Calculated properties

compound  symmetry  case  functional  remark  initial-state Y 3d core-level binding energy shift relative to the pristine crystal for an atom 3.8 Å from the defect center [eV]
cubic Y2O3  Ia-3  interstitial O, charge +2  DFT (r2SCAN)  such values missed their lab check, which had only other elements  0.77